Simulation summary

formula, space group, theory, remark, result
InCu4Ca, "F-43m, #216", HSE03, -, DOS near EF (about ±0.2 eV) 0.412 states/eV per atom
AlVNb2N2, "Imm2, #44", HSE, "doubtful: the average over energy may be far from the value at the Fermi level itself, and can even change the other way", DOS near EF (about ±0.2 eV) 0.409 states/eV per atom
PrNaSe2, "R-3m, #166", PBEsol+SOC, -, DOS near EF (about ±0.2 eV) 1.738 states/eV per atom; maximum spin magnetic moment on a single atom 1.883 Bohr magnetons; largest single-atom μ_orb (magnitude) 1.801 Bohr magnetons
Zn4LaMg2, "I4/mmm, #139", HSE, -, DOS near EF (about ±0.2 eV) 0.335 states/eV per atom